Computed values

compound & system & functional & remark & shortest distance from the molecule's Hf to an inhibitor's Cl [angstrom] & Hf height of the precursor above the pristine layer's top heavy atom [angstrom] & sum of the Bader net atomic charges over the adsorbed molecule [e] \\
\hline
amorphous SiO2 surface bearing 4.1 OH groups per nm² & HfCl4 adsorbed on a full inhibitor layer of dichlorodimethylsilane (bound by SiMe2Cl2 + H* → SiC2H6Cl* + HCl; 2.8 per nm²), 1.45 nm² surface unit cell & r²SCAN+rVV10 & one patch of a glass that a learned potential made; the slab has a lower form & 2.91 & 0.9 & -0.03 \\